Computed values

r2SCAN+rVV10 gives the (11-2) surface of Cs4Te2Se3S (P1) a γ_surf of 0.31 J/m^2.

Boltzmann equation in PET-MAD, on a structure that the potential relaxed and DFT didn't predicts that CsCuO (No. 63) (temperature: 300) has a wave-like tunneling fraction of κ_L at 300 K from the Boltzmann transport equation with a machine learning potential of 9.45 %, a fractional four-phonon scattering rate Γ_4/Γ_tot of heat-carrying phonons at 300 K from the Boltzmann transport equation (BTE) using an ML interatomic potential of 19.1 %, a phonon mean-free-path at a normalised accumulated thermal conductivity of 0.5 at 300 K (Peierls–Boltzmann equation, ML interatomic potential) of 3.6 nm, a lattice thermal conductivity κ_a at 300 K (Boltzmann transport, ML potential) of 0.87 W/mK, a κ_lat along the b axis at 300 K from the phonon Boltzmann equation with a machine-learned potential of 0.60 W/mK and a lattice thermal conductivity κ_L in the c direction at 300 K from the phonon BTE with a machine learning interatomic potential of 2.15 W/mK.

r2SCAN+U gives NiCr2GeO6 (No. 146) a volume of 9.6 Å³/atom.

r2SCAN+rVV10 predicts that orthorhombic perovskite TlCaCl3 (Pnma) has a magnetic moment per atom of 0.00 Bohr magnetons per atom.

r2SCAN predicts that La3Ga3Cr2O12 (No. 230) has a maximum atomic magnetic moment μ_max of 2.45 μB, a saturation magnetic polarisation J_s of 0.00 T and an energy change from FM to the most stable non-FM ordering of -1 meV per magnetic atom.

r2SCAN predicts that Cs2NaSbCl6 double perovskite has a quadrupolar coupling at the ¹²¹Sb nucleus of 0.00 mm/s.

r2SCAN+U+rVV10 predicts that Ni2TiO4 (No. 227) has a K_0 of 201 GPa.

HSE06 predicts that In5Ta5O4(CN2)F20 (No. 8) has a computed band gap E_g of 4.11 eV.

phonons alone in r2SCAN, at 300 K predicts that Y2Sc3Se5 (R-3m) has a mean free path of conduction electrons at 300 K with the r2SCAN meta-GGA of 2.0 nm.

r2SCAN+D4 predicts that TiNbTe4(001) surface (No. 10) has a WF of 4.79 eV.

r2SCAN predicts that Fe8Co3Ni (No. 164) has a D_calc of 8.24 g/cc, a decomposition energy ΔE_d (compound minus competing phases) of 56 meV atom⁻¹, an E_coh of 4.77 eV per atom and an electronic DOS g(E_F) of 0.50 per eV per atom.

r2SCAN, from the optical spectrum gives Ir3Te8 (No. 10) a ħω_p (Drude) of 2.37 eV.

r2SCAN gives SrGa2As2(10-11) surface (No. 194) (remark: may be polar) a γ_surf of 0.77 J/m^2.

r2SCAN+rVV10 gives CdIn2SnN4 (No. 31) a computed band gap E_g of 0.09 eV.

r2SCAN gives Ca9Sn3N2 (No. 164) a volume of 25.6 Å³/atom.

r2SCAN gives Hf19N18 (No. 148) (wavelength: 633, thickness: 10) a ⟨σ_abs⟩/V over the 400–700 nm band for a small sphere in H₂O of 39.3 μm² per μm³, a ⟨σ_abs⟩/V over the 700–1350 nm band for a small sphere in H₂O of 2.4 μm² per μm³ and an average interband ε_2 from 800 to 2500 nm of 61.7.